First-principles data

YCuO3 [Pnma]; r2SCAN+U; formation enthalpy -2.3 eV atom⁻¹
Be$_{3}$SiAs$_{2}$Te$_{2}$ [P-4m2, tetragonal]; DFT-HSE06; computed band gap 1.3 eV